First-principles data

compound; symmetry; system; theory; remark; result
dehydrated amorphous SiO₂ with 1.4 free OH groups per nm² and strained, exposed Si atoms; -; reaction Ge2H6 → Ge2H5* + H* (with the H going to the surface's O, opening one of the surface's Si-O bonds), simulation cell cross-section 1.45 nm²; optB88-vdW//r2SCAN+rVV10; "r2SCAN+rVV10 missed its lab check on barriers; one patch of a glass that a learned potential made; the slab has a lower form"; "energy barrier with respect to the adsorbed state 1.39 eV; E_TS − E(separated reactants) 0.71 eV"
clean Mo(100) surface after uptake of 5.1 F atoms/nm²; -; 0.79 nm^2 surface supercell; r2SCAN+rVV10; r2SCAN+rVV10's magnetism here may be an artefact; "mean Bader charge of added F bonded to 2 Mo -0.73 e; mean F-Mo bond length for added F bonded to 2 Mo 2.118 angstrom"
PdSi; Pnma; 0.2 at.% excess Si; r2SCAN + dilute-defect thermodynamics; "this method missed its lab check on diffusion in compounds; a lower path may exist"; "apparent b-axis diffusion activation energy at 300 °C, Si antisite–vacancy complex mechanism, formation plus migration 1.16 eV; Q_eff for b-axis diffusion via divacancies at 300 °C, E_f + E_m 2.35 eV"
CH2C(O)CHC(C)O adsorbed on Rh(211); -; -; rev-vdW-DF2; this method missed its lab check; E_form (ref. CH₄(g), H₂O(g), H₂(g)) 5.07 eV
hydroxylated α-Al₂O₃(0001) with a bridging OH density of 15.3 nm⁻²; -; "gain peak (mostly the O-H stretch of hydrogen-bonded OH bonded to two Al and Hf; the lower in wavenumber of 2 such) in the infrared difference spectrum (after less before, reacting groups only, field normal to the surface, 20 cm-1 line width) of the step O-H* + HfI4 → O-HfI3* + HI, supercell cross-section 1.4 nm²"; r2SCAN+rVV10; "such values missed their lab check in r2SCAN+rVV10; the product may have lower forms"; harm. freq. 3362 cm-1
clean Ru(0001) compared with amorphous SiO₂ with an OH density of 4.1 nm⁻²; -; "initial uptake of tricarbonyl(2,3-dimethylbutadiene)ruthenium after the inhibitor bis(dimethylamino)dimethylsilane (100 Pa; a full layer wherever it stays), under 10 Pa of precursor"; transition-state theory on r2SCAN+rVV10 (no better than guessing on published processes); "this method missed its lab check on sticking probabilities; first steps on ideal surfaces, not a film's selectivity; one patch of a glass that a learned potential made; the slab has a lower form; this approach missed its lab check on selectivity; uptake on Ru(0001) may be too high; uptake on SiO2 may be too high"; "log10 of the ratio of the uptake rate on Ru(0001) to that on SiO₂ at 150 °C 6.0; log10 of the ratio of the uptake rate on Ru(0001) to that on SiO₂ at 250 °C 5.0; log10 of the ratio of the uptake rate on Ru(0001) to that on SiO₂ at 350 °C 4.3"
monoclinic HfO₂; -; complex formed by the F interstitial and the H interstitial, spin magnetic moments of 1 and 0 μB in charge states +1 and 0, respectively; DD-r2SCAN; -; "mass-weighted lattice relaxation ΔQ between the +1 and 0 charge states 3.69 amu^½ Å; maximum displacement of any atom between the q = +1 and q = 0 geometries 0.30 angstrom"
interstitial F in a TiN(001)/m-ZrO₂(010)/TiN(001) stack with an excess of 5.5 O per nm²; -; in monoclinic ZrO₂, 10.8 Å from the outermost electrode plane at interface 1, 9.2×10¹³ cm⁻²; r²SCAN; "one site in one model; only one void was searched; not checked against measurements"; defect formation energy at the electrode Fermi level, referenced to F₂ molecules -2.33 eV
bare tungsten(110); -; "HfCl4 adsorbed on a full inhibitor layer of acetic acid (bound by AcOH → C2H3O2* + ½ H2; 7.4 per nm²), less one molecule per cell,, simulation cell cross-section 1.48 nm²"; rev-vdW-DF2//r2SCAN+rVV10; "not checked against measurements; a better pose may have been missed"; non-dissociative adsorption energy (negative if bound) -0.32 eV
CH₄ adsorbed on Si(110)-(1×1)-H with monolayer H termination of the top Si atoms; -; adsorbed without dissociation, 0.80/nm²; r2SCAN+rVV10; not checked against measurements; adsorption energy, negative when adsorption is favourable -0.10 eV
isolated Ti adatom on an unsupported 1T-PtSe₂ monolayer; -; -; r2SCAN+rVV10; "the same atoms are lower as another defect; such values missed their lab check"; "charge-state transition level (0/+1) referenced to the VBM 0.08 eV; charge-state transition level (0/+1) under the CBM 1.50 eV; (+1/0) transition level referenced to vacuum -5.87 eV"
cubic Ir; Fm3̄m, no. 225; decohesion at a (111) layer of interstitial hydrogen atoms, H coverage 3.91 atoms nm⁻² or 1 per 4 primitive 1×1 cells, no net cell charge, cleavage through a 2.22 Å interlayer gap; r²SCAN; -; "change in relaxed cleavage energy per hydrogen atom (energy of segregation from the crystal to the cleaved surface, negative means embrittlement) -1.65 eV; relative change in relaxed W_sep vs. the pure crystal -20.5 %"